First-principles data

Q: What does r2SCAN give for substitutional F at the O site in low-density amorphous InGaZnO₄ (ρ = 5.53 g/cm³) (on the site of a host O formerly bound to In (2.13 Å), In (2.16 Å), In (2.22 Å) and In (2.34 Å)) (remark: a learned potential made the glass; not checked against measurements; one site in one model; the ion has left its site, so it's more like an interstitial near a neutral vacancy; includes a lasting rearrangement of the glass)?
A: The (1+/1−) defect level below the bottom of the conduction band is -0.30 eV.